DFT results

1. HfB2 [No. 191], Sn incorporated on the B sublattice: DFT (r2SCAN) Bader charge of Sn -0.58 e, magnetic moment of Sn 0 μB, relaxation volume 19.5 Å³, shortest Sn-B distance 2.09 Å, shortest Sn-Hf distance 2.65 Å
2. monoclinic HfO2 [P21/c], Sn on Hf's site next to Ta on Hf's site, charge +1, atom: Sn with 7 O at 2.02 to 2.51 Å, part of the defect: DFT (r2SCAN) Bader charge of Sn (ground state) 2.56 e
3. additional Sn atom in phosphosilicate glass (PSG) containing one P atom for every eight Si atoms, charge state 0, averaged over cells: DFT (r2SCAN) (remark: the glass is a bond-switching model; charge or spin leaves the guest in some cells) Bader charge of Sn (at the transition state of migration) 1.05 e, net spin moment (at the transition state of migration) 0.0 μB, distance from Sn to its nearest atom (at the transition state of migration) 2.24 Å, strain energy of the glass (at the transition state of migration) 5.29 eV